Computed values

Within r²SCAN+rVV10, Ag2TlLiBr6 in R3, rhombohedral is found to have a nearest neighbours (Li–Br) of 2.64 Å, a nearest neighbours (Ag–Br) of 2.73 Å and a nearest neighbours (Tl–Br) of 2.75 Å. Within r2SCAN, Pd3MnHf8 in P4/mmm, tetragonal is found to have a nearest neighbours (Hf–Pd) of 2.87 Å and a nearest neighbours (Hf–Mn) of 2.95 Å. GaRh2Ta2Sb in I-42d, tetragonal was studied in r2SCAN, where its nearest neighbours (Ta–Rh) equals 2.57 Å, its nearest neighbours (Rh–Ga) equals 2.61 Å and its nearest neighbours (Rh–Sb) equals 2.63 Å. Within r2SCAN, ScY3La in C2/c, monoclinic is found to have a nearest neighbours (Y–Sc) of 3.21 Å and a nearest neighbours (La–La) of 3.47 Å. Within r2SCAN, Y3Pt2Zn9 in Immm is found to have a nearest neighbours (Zn–Zn) of 2.49 Å, a nearest neighbours (Pt–Zn) of 2.60 Å and a nearest neighbours (Y–Zn) of 2.99 Å. Bi3PdBa2 in Pmm2, orthorhombic was studied in r²SCAN+rVV10, where its nearest neighbours (Pd–Bi) equals 2.70 Å, its nearest neighbours (Bi–Bi) equals 3.11 Å, its nearest neighbours (Ba–Bi) equals 3.56 Å and its nearest neighbours (Ba–Pd) equals 3.57 Å. BiCrGeO5 in P-1 was studied in r²SCAN+U, where its nearest neighbours (Ge–O) equals 1.74 Å, its nearest neighbours (Cr–O) equals 1.92 Å and its nearest neighbours (Bi–O) equals 2.14 Å. C16H17ClN4OS in P-1 was studied in r²SCAN+rVV10, where its nearest neighbours (H–N) equals 1.01 Å, its nearest neighbours (C–H) equals 1.08 Å, its nearest neighbours (C–N) equals 1.16 Å, its nearest neighbours (C–O) equals 1.22 Å, its nearest neighbours (C–C) equals 1.39 Å and its nearest neighbours (C–S) equals 1.73 Å. CoMnScSi2 in I-4m2, tetragonal was studied in r2SCAN, where its nearest neighbours (Si–Si) equals 2.31 Å, its nearest neighbours (Co–Si) equals 2.33 Å, its nearest neighbours (Mn–Si) equals 2.33 Å and its nearest neighbours (Sc–Si) equals 2.89 Å. Within r2SCAN, Au5Y4La in P4/mmm, tetragonal is found to have a nearest neighbours (Y–Au) of 3.05 Å and a nearest neighbours (La–Au) of 3.30 Å. Mg2Co5NiB2 in P4/mbm was studied in r2SCAN, where its nearest neighbours (Co–B) equals 2.03 Å, its nearest neighbours (Co–Ni) equals 2.42 Å and its nearest neighbours (Mg–B) equals 2.44 Å. Within r²SCAN+rVV10, CsRbHfSe3 in C2/c is found to have a nearest neighbours (Hf–Se) of 2.50 Å, a nearest neighbours (Rb–Se) of 3.24 Å and a nearest neighbours (Cs–Se) of 3.65 Å. HgS2O6F2 in P-3, trigonal was studied in r²SCAN+rVV10, where its nearest neighbours (S–O) equals 1.45 Å, its nearest neighbours (S–F) equals 1.56 Å and its nearest neighbours (Hg–O) equals 2.34 Å. Au5Er2F21 in P-1, triclinic was studied in r2SCAN, where its nearest neighbours (Au–F) equals 1.90 Å and its nearest neighbours (Er–F) equals 2.12 Å. Li2KSb3S6 in C2/m, monoclinic was studied in r2SCAN, where its nearest neighbours (Li–S) equals 2.44 Å, its nearest neighbours (Sb–S) equals 2.44 Å and its nearest neighbours (K–S) equals 3.12 Å. Within r2SCAN, In2Co3Mg in P4/mmm, tetragonal is found to have a nearest neighbours (Co–In) of 2.68 Å and a nearest neighbours (Mg–Co) of 2.71 Å. Within r2SCAN, ZnPt2Pd3 in Cmmm, orthorhombic is found to have a nearest neighbours (Pd–Zn) of 2.70 Å and a nearest neighbours (Pd–Pt) of 2.73 Å. scheelite-type WPbO4 in I41/a, tetragonal was studied in r2SCAN, where its nearest neighbours (W–O) equals 1.79 Å and its nearest neighbours (Pb–O) equals 2.61 Å. BaPtF6 in R-3 was studied in r2SCAN, where its nearest neighbours (Pt–F) equals 1.95 Å and its nearest neighbours (Ba–F) equals 2.81 Å. Within r2SCAN, In3NiMg6 in Pnnm, orthorhombic is found to have a nearest neighbours (Mg–Ni) of 2.57 Å and a nearest neighbours (Mg–In) of 2.85 Å. Within r2SCAN, In4Pt4Ba in P42/nmc, tetragonal is found to have a nearest neighbours (Pt–Pt) of 2.68 Å, a nearest neighbours (Pt–In) of 2.72 Å and a nearest neighbours (Ba–Pt) of 3.52 Å. Within r2SCAN, IrNi5 in P-62m, hexagonal is found to have a nearest neighbours (Ni–Ni) of 2.49 Å and a nearest neighbours (Ni–Ir) of 2.51 Å. Mg5SnO10B2 in C2/m, monoclinic was studied in r2SCAN, where its nearest neighbours (B–O) equals 1.37 Å, its nearest neighbours (Mg–O) equals 1.96 Å and its nearest neighbours (Sn–O) equals 2.00 Å. Zn2La5Sb in I4/mcm, tetragonal was studied in r2SCAN, where its nearest neighbours (La–Zn) equals 3.14 Å and its nearest neighbours (La–Sb) equals 3.28 Å.